formula, system, method, remark, result
low-cristobalite SiO2(101) carrying 4.9 single silanol (≡Si–OH) sites per nm², "etch step (*O)3Hf(OH) + HCl(g) → (*O)3HfCl + H2O(g) (HCl replacing OH; Hf in place of the reacting Si atom), simulation cell of 1.63 nm²", rev-vdW-DF2//r2SCAN+rVV10, r2SCAN+rVV10 missed its lab check on barriers; a higher saddle may lie on the way; the saddle covers only a later part of the step; the saddle covers only part of the step, reverse barrier from the adsorbed products 0.12 eV
amorphous InGaZnO4 generated with a cooling rate of 3 K/ps, "Zn atom (bonded to 4 O at 1.89 to 2.02 Å), defect-free, melt-quenched sample 1", r2SCAN, such values missed their lab check; a learned potential made the glass, ⁶⁷Zn quadrupole coupling constant (C_Q) -12.1 MHz; EFG asymmetry parameter η 0.81